DFT results

A free-standing 1 nm thick (111) film of Co (Fm-3m) (5 atomic layers) was studied in PBEsol, where its geometry-optimised interlayer separation (layers 1 and 2 from the top) equals 1.942 Å, its geometry-optimised interlayer separation (layers 2 and 3 from the top) equals 2.019 Å and its geometry-optimised interlayer separation (layers 3 and 4 from the top) equals 2.019 Å. A suspended (111)-oriented film, 0.46 nm in thickness, of Mo (molybdenum) (No. 229) (5 atomic layers) was studied in r2SCAN, where its geometry-optimised interlayer separation (layers 1 and 2 from the top) equals 0.708 Å, its geometry-optimised interlayer separation (layers 2 and 3 from the top) equals 0.845 Å and its geometry-optimised interlayer separation (layers 3 and 4 from the top) equals 0.845 Å. Within r2SCAN, a suspended (001)-oriented film, 0.84 nm in thickness, of NiSi (nickel monosilicide) (No. 62) (12 atomic layers, both faces Si-terminated and cut 0.59 Å above the next Ni layer, with 5.9 F atoms/nm² adsorbed in an ordered layer on the top face) is found to have a geometry-optimised interlayer separation (layers 1 and 2 from the top) of 0.644 Å, a geometry-optimised interlayer separation (layers 2 and 3 from the top) of 0.594 Å and a geometry-optimised interlayer separation (layers 3 and 4 from the top) of 0.460 Å. A suspended (110)-oriented film, 0.7 nm in thickness, of Ta (tantalum metal) (No. 229) (3 atomic layers, with 6.5 O atoms/nm² adsorbed in an ordered layer on the top face) was studied in r2SCAN, where its geometry-optimised interlayer separation (layers 1 and 2 from the top) equals 2.315 Å and its geometry-optimised interlayer separation (layers 2 and 3 from the top) equals 2.234 Å. Within r2SCAN, a suspended (001)-oriented film, 1.7 nm in thickness, of TiSi2 (titanium disilicide) (No. 70) (with a the shortest axis and c the longest, 8 atomic layers, with 5.1 N atoms/nm² adsorbed in an ordered layer on the top face) (remark: magnetic here, unlike the bulk, perhaps spuriously) is found to have a geometry-optimised interlayer separation (layers 1 and 2 from the top) of 2.152 Å, a geometry-optimised interlayer separation (layers 2 and 3 from the top) of 2.139 Å and a geometry-optimised interlayer separation (layers 3 and 4 from the top) of 2.129 Å. Within r2SCAN, a suspended (112)-oriented film, 0.46 nm in thickness, of Al3Ti (titanium trialuminide) (No. 139) (D022 structure, 2 atomic layers) (remark: magnetic here, unlike the bulk, perhaps spuriously) is found to have a geometry-optimised interlayer separation (layers 1 and 2 from the top) of 2.240 Å. A suspended (111)-oriented film, 0.67 nm in thickness, of Ir (iridium) (No. 225) (3 atomic layers, with 7.8 N atoms/nm² adsorbed in an ordered layer on the top face) was studied in r2SCAN (remark: the adsorbed layer is unstable against desorbing as molecules), where its geometry-optimised interlayer separation (layers 1 and 2 from the top) equals 2.269 Å and its geometry-optimised interlayer separation (layers 2 and 3 from the top) equals 2.162 Å. A suspended (100)-oriented film, 0.52 nm in thickness, of NbAs (niobium arsenide) (No. 109) (3 atomic layers) was studied in r2SCAN (remark: magnetic here, unlike the bulk, perhaps spuriously), where its geometry-optimised interlayer separation (layers 1 and 2 from the top) equals 1.712 Å and its geometry-optimised interlayer separation (layers 2 and 3 from the top) equals 1.712 Å. Within r2SCAN, a suspended (100)-oriented film, 0.66 nm in thickness, of Nb (niobium metal) (No. 229) (4 atomic layers) (remark: magnetic here, unlike the bulk, perhaps spuriously) is found to have a geometry-optimised interlayer separation (layers 1 and 2 from the top) of 1.494 Å, a geometry-optimised interlayer separation (layers 2 and 3 from the top) of 1.668 Å and a geometry-optimised interlayer separation (layers 3 and 4 from the top) of 1.494 Å. A suspended (110)-oriented film, 1.05 nm in thickness, of RhAl (rhodium aluminide) (No. 221) (5 atomic layers, with 8 H atoms/nm² adsorbed in an ordered layer on the top face) was studied in r2SCAN, where its geometry-optimised interlayer separation (layers 1 and 2 from the top) equals 2.123 Å, its geometry-optimised interlayer separation (layers 2 and 3 from the top) equals 2.105 Å and its geometry-optimised interlayer separation (layers 3 and 4 from the top) equals 2.099 Å. A suspended (110)-oriented film, 1.13 nm in thickness, of MoSi2 (molybdenum disilicide) (No. 139) (5 atomic layers, with 5.6 F atoms/nm² adsorbed in an ordered layer on the top face) was studied in r2SCAN, where its geometry-optimised interlayer separation (layers 1 and 2 from the top) equals 2.281 Å, its geometry-optimised interlayer separation (layers 2 and 3 from the top) equals 2.266 Å and its geometry-optimised interlayer separation (layers 3 and 4 from the top) equals 2.272 Å. Within r2SCAN, a suspended (111)-oriented film, 0.51 nm in thickness, of CoSi2 (cobalt disilicide) (No. 225) (5 atomic layers, both faces Si-terminated and cut 1.53 Å above the next Si layer) is found to have a geometry-optimised interlayer separation (layers 1 and 2 from the top) of 1.359 Å, a geometry-optimised interlayer separation (layers 2 and 3 from the top) of 0.922 Å and a geometry-optimised interlayer separation (layers 3 and 4 from the top) of 0.922 Å.